Formula	Space group	Method	Remark	Result	experiment
Sr3In2As4	Pnnm	HSE06	-	calculated lowest direct bandgap 0.79 eV	-
TaNiB2	Pnma	PBE	-	mass density 11.26 g/cm³; E_coh 6.99 eV per atom; density of states at the Fermi energy 0.23 per eV per atom	TaNiB2 (phase not stated): density = 10.1 g/cm³
LiYBr2	P63/mmc	HSEsol	-	magnetic moment per atom 0.00 μ_B/atom	-
Mn2CrCl6	Pnnm	r2SCAN	-	magnetic moment per atom 0.00 μ_B/atom	-
PbLuO2F	Pnma	r2SCAN	-	cell volume per atom 16.5 Å³ per atom	-
SrAu2Si2	I4/mmm	r2SCAN	-	heat of formation -0.52 eV per atom	-
CsCuHfSe3	Cmcm	DD-r2SCANH with spin-orbit coupling	-	DD-r2SCANH minimum direct gap minus fundamental gap 0.00 eV	-
Na6Ru3O10	C2	r2SCAN	the magnetic order is undecided	maximum on-site magnetic moment 1.43 Bohr magnetons; saturation magnetization 0.00 T; min(E_non-FM) − EFM -80 meV per magnetic atom	-